Calculations on a fluorine-for-carbon substitution (FC) in 4H-silicon carbide (quasi-cubic (k) C site, total magnetic moment 1 μB for q = 0 and 0 μB for q = -1, metastable configuration for q = -1) with r2SCAN (remark: one charge would lose its carrier to a band; this method missed its lab check) yield a charge-state transition level (0/-) referenced to the VBM of 2.70 eV and a charge-state transition level (0/-) under the CBM of -0.09 eV.